Calculated properties

Calculations on hexagonal Al3PdZr2 in No. 194 with PET-OMat-S (machine-learned potential) (remark: without LO-TO splitting) yield a highest optical phonon frequency at Γ of 431 cm-1.